Computed values

At the r2SCAN meta-GGA level, a free-standing [010] NW (diameter 0.93 nm) of ruthenium silicide Ru2Si (Pnma, no. 62) (21 atoms/cell, cell formula Ru14Si7, 300 K, I ∥ wire axis) (remark: not checked against measurements; magnetic here, unlike the bulk, perhaps spuriously; functionals differ widely on its moments; another spin state competes) shows a G_ball of 3.76 G₀, a conductance per unit cross-section in the ballistic limit of 0.427 ×10¹⁵ S/m², a Sharvin conductance per unit area relative to the bulk value of 0.566, a conductivity relative to bulk at the same constant relaxation time of 0.340 and a percentage of ballistic conductance carried by majority-spin electrons of 53 %.